Computed values

We ran DFT (PBEsol) on the band of the skeletal bend at C bonded to four Si (mixed with the motion of the slab's own bonds; symmetric Si-C stretch of C bonded to four Si; one mode per cell) at the reacting site after the step SiH2Cl2(g) → SiHCl2* + H* (at the two atoms of one dimer (bare Si and bare C)) on bare silicon (001) surface with a 2×1 reconstruction (2.4 nm² cell) (remark: not checked against measurements; the product may have lower forms) and found that its IIR per cell (E ⊥ surface) is 0.0 km/mol.

When an O atom (bonded to 1 In, 1 Ga and 1 Zn; 2.97 Å from the defect) at an O vacancy holding one H (charge +1; as H on metal; the missing O was bonded to 1 In, 1 Ga and 2 Zn; nearest metals Zn at 2.0 Å, Zn at 2.0 Å, In at 2.2 Å, Ga at 2.5 Å and Zn at 3.4 Å) in a-In–Ga–Zn–O with cation ratio In:Ga:Zn = 1:1:2 is calculated with HSE06 on r²SCAN geometries (remark: such values missed their lab check; a learned potential made the glass), the ¹⁷O C_Q is 6.12 MHz.

When the reaction AlCl3 → AlCl2* + Cl* (dissociative adsorption) on pristine amorphous InGaZnO4 (1.16 nm² cell) is calculated with RPBE//r²SCAN+rVV10 (remark: not checked against measurements; one patch of a glass that a learned potential made), the reactant adsorption energy (negative if bound) is -2.02 eV and the reaction energy ΔE (separated reactants → product) is -2.44 eV.

When the loss of one F atom from adsorbed IrF5 to the Ir(111) surface, leaving IrF4* and F* is calculated with RPBE//rev-vdW-DF2 (remark: further bonds break past the saddle), the forward activation barrier from the adsorbed reactant is 0.43 eV.

We ran rev-vdW-DF2 on N-site Pd substitutional in a freestanding hexagonal BN sheet (remark: not checked against measurements) and found that its formation energy when neutral (from fcc Pd and N2 gas) is 6.92 eV.

When the loss of one H atom from adsorbed CH2CHCHCH2 to the Mo(110) surface, leaving CH2CHCCH2* and H* is calculated with harmonic transition-state theory on rev-vdW-DF2 (remark: this method missed its lab check on barriers), the base-10 logarithm of the forward reaction rate constant in s⁻¹ at 200 °C is 10.6, the base-10 logarithm of the forward reaction rate constant in s⁻¹ at 300 °C is 11.1, the base-10 logarithm of the forward reaction rate constant in s⁻¹ at 400 °C is 11.4, the log10 of the reverse rate constant in s⁻¹ at 300 °C, per site at unit coverages is 5.3 and the common logarithm of the reaction probability per molecule striking the surface from the gas at 300 °C is 0.0.

We ran B2GP-PLYP-D3(BJ)//ωB97X-D3(BJ) on the gas-phase dissociative electron attachment e⁻ + SiCl2(NMe3) → SiCl2⁻ + NMe3 (remark: not checked against measurements) and found that its thermochemical reaction threshold ΔE(0 K) is 0.05 eV.

When the gas-phase dissociative electron attachment e⁻ + tBuNHNH2 → (CH3)2CNHNH2⁻ (as loosely held pieces) + CH3 (parent molecule: tert-butylhydrazine) is calculated with PBE0-D3(BJ)//ωB97X-D3(BJ) (remark: not checked against measurements), the thermochemical reaction threshold ΔE(0 K) is 2.02 eV.